| Compound | Space group | System | Method | Remark | Result |
|---|---|---|---|---|---|
| InAs | F-43m | in shear on (111) along [1-10], other stresses relaxed | DFT (r2SCAN) | - | lowest vibrational frequency of a small supercell strained 28% in shear (rigid translations removed, imaginary shown as negative) 0.88 THz |
| WC | P-6m2 | WC-type structure, in uniaxial strain normal to (0001), lateral lattice held | DFT (r2SCAN) | past the first instability in r2SCAN | lowest phonon frequency at 15% tensile strain (small-supercell wavevectors, translational modes excluded, negative if imaginary) -7.87 THz; lowest phonon frequency at 18% tensile strain (small-supercell wavevectors, translational modes excluded, negative if imaginary) -11.52 THz; lowest phonon frequency at 21% tensile strain (small-supercell wavevectors, translational modes excluded, negative if imaginary) -13.31 THz |
| CdS | F-43m | in tension along [100], other stresses relaxed | DFT (r2SCAN) | - | lowest phonon frequency at 20% tensile strain (small-supercell wavevectors, translational modes excluded, negative if imaginary) 1.01 THz |
| cubic PtAl2 (platinum dialuminide) | Fm-3m | cubic fluorite, constant equitriaxial tension of 2 GPa plus stretching along [100], other σ components relaxed, Δσ and Δε taken from the equitriaxial state | DFT (r2SCAN) | - | lowest phonon frequency at 7.5% tensile strain (small-supercell wavevectors, translational modes excluded, negative if imaginary) 1.53 THz |